Calculated properties

Crystal	Symmetry	Case	Functional	Remark	Result
AgZnGaS₃	Cm	-	r2SCAN+D4	-	calculated bandgap energy 1.20 eV
BaAlCuAs2	I-4m2	-	WC	-	calculated bandgap energy 0.00 eV
Ba₂LaNbO₆	C2/m	uniaxial strain ε = -1% along [010]	PBEsol	-	lowest Γ-point phonon frequency excluding acoustic modes (imaginary reported as negative) 70.54 cm^-1; ε_∞ (isotropic average) 4.945; n_avg (long-wavelength limit, mean over directions) 2.224
BeCN₂	I-4m2	uniaxial strain ε = -2% along [001]	HSE06+BSE	doubtful: the reference from which the result counts may be unsound	ground-state direct-exciton binding energy 1.185 eV
InVO₄-V	-	-1.5% (100) biaxial strain	r2SCAN	-	largest In–ligand distance in the first coordination shell 2.293 Å; lattice strain perpendicular to the (100) planes 1.406 %
HgZnS₂	Pna2₁	-	HLE16	-	ε_∞ (isotropic average) 5.329; n_avg (long-wavelength limit, mean over directions) 2.308
Hf4Se3S5	P3m1	-	rVV10	-	heat of formation -1.54 eV per atom
TiGaSi	Cmcm	external pressure of 3 GPa	HISS	-	density of states within about 0.2 eV of the Fermi energy 0.296 states/eV per atom